Computed values

With BEEF-vdW on rev-vdW-DF2 geometries, we obtain for an ordered monolayer of the alcohol C12H26O (R-OH → RO* + H*, R = dodecyl, H* on a surface anion) on bare monoclinic HfO2(001) (3.79 molecules per nm², 1 per cell) (remark: not checked against measurements) an average reaction energy per adsorbate (uncoated surface and gas as reference, negative = favourable) of -2.23 eV.
With rev-vdW-DF2, we obtain for an ordered monolayer of the phosphonic acid C6H7O3P (R-PO(OH)2 → RPO3H* + ½ H2, R = phenyl) on clean Cu(111) (coverage 5.21 molecules nm⁻², 2 per surface cell) (remark: not checked against measurements) an average reaction energy per adsorbate (uncoated surface and gas as reference, negative = favourable) of -1.19 eV, an areal reaction energy ΔE/A (uncoated surface and gas as reference, ΔE < 0 favorable) of -6.2 eV/nm² and a work function Φ of the uncoated substrate of 5.07 eV.
Calculations on an ordered monolayer of the sulfonic acid C18H38O3S (R-SO3H → RSO3* + H*, R = octadecyl, H* on a surface anion) on bare (111)-oriented Cu₂O surface (coverage 4.84 molecules nm⁻², 3 per surface cell) with BEEF-vdW on rev-vdW-DF2 geometries (remark: not checked against measurements; a non-stoichiometric surface may be more stable; not every molecule is bonded to the surface; protons moved, so the layer isn't quite the equation's product; includes a rearrangement of the surface) yield an average reaction energy per adsorbate (uncoated surface and gas as reference, negative = favourable) of -2.39 eV.
Calculations on an ordered monolayer of the silanetriol C8H20O3Si (O-H* + R-Si(OH)3 → O-Si(OH)2R* + H2O, R = octyl) on hydroxyl-covered (0001) plane of α-phase Al₂O₃ with 15.3 × 10¹⁴ bridging OH groups per cm² (coverage 3.41 molecules nm⁻², 2 per surface cell) with r2SCAN+rVV10 on rev-vdW-DF2 geometries (remark: not checked against measurements; the silanes aren't cross-linked) yield an average reaction energy per adsorbate (uncoated surface and gas as reference, negative = favourable) of -1.00 eV.
Calculations on an ordered monolayer of the thiol C6H5F9S (R-SH → RS* + ½ H2, R = 1H,1H,2H,2H-perfluorohexyl) on clean W(110) (coverage 3.54 molecules nm⁻², 1 per surface cell) with BEEF-vdW on rev-vdW-DF2 geometries (remark: not checked against measurements) yield an average reaction energy per adsorbate (uncoated surface and gas as reference, negative = favourable) of -2.48 eV and a work function Φ of the uncoated substrate of 5.06 eV.
Calculations on an ordered monolayer of the alcohol C12H26O (R-OH → RO* + ½ H2, R = dodecyl) on clean Ru(0001) (coverage 4.54 molecules nm⁻², 2 per surface cell) with r2SCAN+rVV10 on rev-vdW-DF2 geometries (remark: not checked against measurements) yield an average reaction energy per adsorbate (uncoated surface and gas as reference, negative = favourable) of -1.84 eV and a work function Φ of the uncoated substrate of 5.16 eV.
Calculations on an ordered monolayer of the phosphonic acid C18H39O3P (R-PO(OH)2 → RPO3* + H2, R = octadecyl) on clean Mo(110) (coverage 3.58 molecules nm⁻², 1 per surface cell) with rev-vdW-DF2 (remark: not checked against measurements) yield an average reaction energy per adsorbate (uncoated surface and gas as reference, negative = favourable) of -4.78 eV, an areal reaction energy ΔE/A (uncoated surface and gas as reference, ΔE < 0 favorable) of -17.1 eV/nm² and a work function Φ of the uncoated substrate of 4.82 eV.
With r2SCAN+rVV10 on rev-vdW-DF2 geometries, we obtain for an ordered monolayer of the thiol C12H26S (R-SH → RS* + H*, R = dodecyl, H* on a surface anion) on TiO₂(101) (anatase, clean surface) (coverage 2.58 molecules nm⁻², 1 per surface cell) (remark: not checked against measurements; protons moved, so the layer isn't quite the equation's product) an average reaction energy per adsorbate (uncoated surface and gas as reference, negative = favourable) of -1.83 eV.